Simulation summary

formula, case, theory, remark, shift of the GaSe conduction band minimum relative to that of the polar layer [eV], relative electrostatic potential shift ΔV_avg (GaSe atomic-site average minus polar-layer atomic-site average) [V]
GaSe monolayer supported on a polar α-In2Se3-like In2Te3 monolayer, "2×2 on (√3×√3)R30°, polar layer strained, dipole toward GaSe minus dipole away from GaSe", HSE06 on r2SCAN+rVV10 geometries, not checked against measurements, -0.914, 0.978